Computed values

r²SCAN predicts that interstitial F in Ni2Al3 [P-3m1] (having pushed one Ni off its site) (remark: not checked against measurements; a lower pair with a displaced host atom isn't counted) has a ΔE_f relative to the most stable F site (Ni-rich limit set by E_f = 0 for a native defect) of 0.00 eV, a ΔE_f relative to the most stable F site (Al-rich limit set by E_f = 0 for a native defect) of 0.71 eV and a formation energy relative to the most stable F site, at the midpoint of the chemical potential range of 0.22 eV.